First-principles data

Formula, Symmetry, System, Method, Remark, Result
rhombohedral neodymium oxyfluoride, -, -, r²SCAN, -, highest spin moment of any atom 2.902 Bohr magnetons
potassium sodium gallium hydride K2NaGaH6, "Fm-3m, #225", -, GW (G₀W₀@HSE06), -, calculated band gap Eg 3.51 eV
CaNiGa6 intermetallic, "P4/mmm, #123", "In replacing Ga (In_Ga) (9-fold site), 1 in 24", BEEF-vdW, doubtful: it includes the strain energy of another functional's geometry, substitution energy E_sub 0.45 eV
scandium indium sulfide Sc2InS, "R3m, #160", "(11-20) surface plane, 7.0 Å film", r2SCAN+SOC, -, specific surface energy 1.10 J m⁻²
Hg2SSe, "I-42d, #122", -, PET-OMAD-S (machine-learned potential), -, elastic modulus C44 22.11 GPa; polycrystalline Poisson's ratio ν (Hill average) 0.380; longitudinal acoustic velocity (polycrystalline average) 3.035 km/s; aggregate shear-wave velocity VS 1.336 km/s; Debye temperature from elastic constants 149.6 K
CS2Se3Y6, "C2/m, #12", "(010) surface plane, 11.6 Å film", LDA, -, electron work function 2.82 eV
indium gallium aluminum oxide InGa2AlO6, "C2/c, #15", "(001) surface plane, 10.4 Å film", LDA, -, calculated minimum direct energy gap 1.574 eV
Rb2AgNbSe4, Fddd, "(100) surface, 6.0 Å film", HSE06, -, calculated minimum direct energy gap 1.057 eV